Computed values

With r2SCAN meta-GGA, we obtain for hexagonal MgZn₃ (P6₃/mmc) (remark: doubtful: the cell and its end members may not have kept one structure) an alloy formation energy referenced to the P63/mmc phases of zinc and magnesium of -57.56 meV atom⁻¹.